DFT results

B substituting for C (next to 3 Mo and 3 Nb) in NbWMoC3 (space group P3m1) (1 in 12) was studied in rev-vdW-DF2 (remark: doubtful: it includes the strain energy of another functional's geometry), where its energy of substitution equals 0.98 eV.
Within LDA, In at the Tl position in tetragonal TlPt$_5$Si (space group P4/mmm, No. 123) (+2.25% biaxial strain in the (001) plane (indexed on the ordered cell), 1 in 4) (remark: doubtful: it includes the strain energy of another functional's geometry) is found to have an energy of substitution of -1.32 eV.
Within PBEsol, S at the O position in cubic strontium titanium oxide (space group Pm$\bar{3}$m, No. 221) (1 of 24 replaced) is found to have an energy of substitution of 4.72 eV.
Within PBE+D3(BJ), Cl at the Te position in hexagonal HfWS$_2$Te$_2$ (space group P$\bar{6}$m2, No. 187) (1 of 8 replaced) is found to have an energy of substitution of -1.80 eV.
Within r²SCAN, Mg at the In position in rhombohedral InB$_3$P$_2$Sb$_2$ (space group R3m, No. 160) (1 of 4 replaced) (remark: doubtful) is found to have an energy of substitution of -0.85 eV.
Within MACE-MPA-0+D3(BJ) (machine-learned potential), Te at the Br position in rhombohedral potassium bromide (space group R$\bar{3}$m, No. 166) (-2.4% (111) epitaxial strain, dopant fraction 1/16) is found to have an energy of substitution of 3.41 eV.
Co at the Ga position in trigonal GaPdLiCl$_6$ (space group P$\bar{3}$1c, No. 163) (1 of 4 replaced) was studied in PBEsol, where its energy of substitution equals 1.53 eV.
Cd at the Li position in griceite (lithium fluoride) (1 of 16 replaced) was studied in PBE (remark: doubtful: it includes the strain energy of another functional's geometry), where its energy of substitution equals 5.72 eV.
Within optB86b-vdW, Na substituting for Hf in HfNb2CN2 (space group P-3m1) (1 in 4) (remark: doubtful: it includes the strain energy of another functional's geometry) is found to have an energy of substitution of 1.53 eV.
In at the Zn position in tetragonal zinc aluminate (space group I4$_1$/amd, No. 141) (1 of 4 replaced) was studied in PBEsol, where its energy of substitution equals 2.62 eV.
P at the S position in rocksalt scandium monosulphide (1 of 16 replaced) was studied in MACE-MPA-0 (machine-learned potential), where its energy of substitution equals 0.36 eV.
Within PET-OMat-S (machine-learned potential), Se at the As position in monoclinic In$_3$AsSb$_2$ (space group Cm, No. 8) (1 of 5 replaced) is found to have an energy of substitution of -0.48 eV.
In substituting for Mo (site 1 of 3) in NbMo3S8 (space group Pmm2) (1 in 6) was studied in PET-OMat-S (machine-learned potential) (remark: doubtful: it includes the strain energy of another functional's geometry), where its energy of substitution equals 4.46 eV.
As at the Si position (next to 4 Si) in trigonal GeSi$_2$ (space group P3m1, No. 156) (1 of 16 replaced) was studied in PET-OMat-S (machine-learned potential), where its energy of substitution equals 0.31 eV.
Within PBE, Cl at the Te position in rocksalt indium(II) telluride (1 of 16 replaced) is found to have an energy of substitution of -0.59 eV.
Within rev-vdW-DF2, Ge at the Sb position in cubic ordered InSb$_{0.25}$P$_{0.75}$ (space group P$\bar{4}$3m, No. 215) (1 of 4 replaced) (remark: doubtful) is found to have an energy of substitution of 0.65 eV.
P substituting for S (next to 3 Ta) in TaMoS2Se2 (space group P3m1) (1 in 8) was studied in SevenNet-l3i5 (machine-learned potential) (remark: doubtful: it includes the strain energy of another functional's geometry), where its energy of substitution equals 1.28 eV.
Within MACE-MPA-0 (machine-learned potential), Sb at the As position (site 2 of 5) in trigonal In$_6$PAs$_5$ (space group P3m1, No. 156) (1 of 20 replaced) is found to have an energy of substitution of 0.43 eV.
C at the N position (next to 5 Hf and 1 V) in orthorhombic VHf$_3$N$_4$ (space group Cmmm, No. 65) (1 of 16 replaced) was studied in PBEsol (remark: doubtful), where its energy of substitution equals 1.52 eV.
Si at the P position in trigonal In$_3$PAs$_2$ (space group P3m1, No. 156) (1 of 4 replaced) was studied in SevenNet-0 (machine-learned potential), where its energy of substitution equals 0.93 eV.
Within PBEsol, Hf at the Nb position in tetragonal Al$_5$CuNbTi (space group P4/mmm, No. 123) (1 of 4 replaced) is found to have an energy of substitution of 0.14 eV.
Sb substituting for Ge (site 2 of 2) in HfZrGe2O8 (space group C2) (1 in 4) was studied in PBE (remark: doubtful: it includes the strain energy of another functional's geometry), where its energy of substitution equals 2.38 eV.
Substitutional Sn in simple cubic germanium (1 of 32 replaced) was studied in LAK (remark: doubtful: it includes the strain energy of another functional's geometry), where its energy of substitution equals 0.48 eV.
In substituting for Ge (site 1 of 6) in Ge6STe5 (space group P1) (1 in 12) was studied in PBEsol, where its energy of substitution equals -0.04 eV.
Within PBE+D3(BJ), Pb at the Ga position in rhombohedral GaInO$_3$ (space group R32, No. 155) (1 of 8 replaced) (remark: doubtful: it includes the strain energy of another functional's geometry) is found to have an energy of substitution of 3.02 eV.
Within r²SCAN, N at the Ge position in monoclinic GeSi$_5$ (space group P2/m, No. 10) (1 of 4 replaced) (remark: doubtful: it includes the strain energy of another functional's geometry) is found to have an energy of substitution of 1.73 eV.
Br at the O position in alpha-quartz germanium oxide (1 of 18 replaced) was studied in PBEsol (remark: doubtful: it includes the strain energy of another functional's geometry), where its energy of substitution equals 3.64 eV.
Sb at the Se position (site 2 of 2) in trigonal ordered InTe$_{0.25}$Se$_{0.5}$S$_{0.25}$ (space group P3m1, No. 156) (1 of 8 replaced) was studied in PET-OMat-S+D3(BJ) (machine-learned potential), where its energy of substitution equals 1.64 eV.
Zr at the Hf position in hexagonal dihafnium sulfide (space group P6$_3$/mmc, No. 194) (1 of 16 replaced) was studied in PET-MAD-S 1.6 (machine-learned potential), where its energy of substitution equals -0.08 eV.
H substituting for N (next to 2 Hf and 4 Zr) in HfZrN2 (space group P4/mmm) (1 in 16) was studied in PET-OMat-S (machine-learned potential), where its energy of substitution equals 2.88 eV.
Within PBE, In at the Sn position (next to 4 Ge) in trigonal Sn$_2$SiGe$_3$ (space group P3m1, No. 156) (1 of 8 replaced) is found to have an energy of substitution of 0.24 eV.
Within r2SCAN+D3(BJ), Na substituting for Ca in SrCaTi2O6 (space group I-42m) (1 in 4) (remark: doubtful: it includes the strain energy of another functional's geometry) is found to have an energy of substitution of 4.94 eV.